Calculated properties

| crystal | symmetry | method | remark | result |
|---|---|---|---|---|
| Ni₁₄IrPt | Amm2 | r2SCAN | - | main component V_zz of the EFG tensor at Ir -4.75 ×10²¹ V/m²; EFG asymmetry (Ir) 0.80; Ir NQCC (absolute value) 93.7 MHz; Ir NQR frequency ν_NQR (highest line) 51.6 MHz; main component V_zz of the EFG tensor at Pt -6.80 ×10²¹ V/m²; EFG asymmetry (Pt) 0.41 |
| LaTe₃ | Cmcm | r²SCAN with spin–orbit coupling | The undoped crystal's own electrons and holes change the coefficient by 10 μV/K or more up to 10²¹ per cm³ at 300 K, up to 10²¹ at 600 K and up to 10²¹ at 900 K, and the second set's often at heavier doping and lower temperature too. Those values, of which some even have their sign reversed, hang on the overlap, and on giving electrons and holes the same relaxation time. r2SCAN can close a real gap. HSE06 gives these bands no gap | Seebeck coefficient α at 900 K without doping -6 μV/K |